{"compound": "ZrIr₂Pd", "space_group": "P4/mmm, no. 123", "method": "hybrid DFT (HSE06)", "remark": "without LO-TO splitting", "highest phonon wavenumber at q = 0 (without LO–TO splitting) [cm^-1]": 218}